Computed values

At the transition-state theory on HSE06-D3(BJ)//r2SCAN+rVV10 level, the reaction Al-O-H* + Sn(NMe2)4 → Al-O-Sn(NMe2)3* + HNMe2 (next cycle's ligand exchange; following O-H* + AlMe3 → O-AlMe2* + CH4 and then O-AlMe2* + H2O → O-AlMe(OH)* + CH4 and then O-AlMe(OH)* + H2O → O-Al(OH)2* + CH4; the grafted Al is bonded to one O and one OH of the surface) on α-cristobalite SiO2(101) with 4.9 single silanols per nm² (1.63 nm² cell) (remark: r2SCAN+rVV10 missed its lab check on barriers; a barrierless path may exist; a lower path may exist; the products lie above the transition state; the starting surface has a lower form) shows a log10 of the rate constant of crossing the barrier in s⁻¹ (from the adsorbed state, 100 °C) of 10.2, a log10 of the rate constant of crossing the barrier in s⁻¹ (from the adsorbed state, 200 °C) of 10.8, a log10 of the rate constant of crossing the barrier in s⁻¹ (from the adsorbed state, 300 °C) of 11.1 and a log10 of the rate constant of crossing the barrier in s⁻¹ (from the adsorbed state, 400 °C) of 11.4.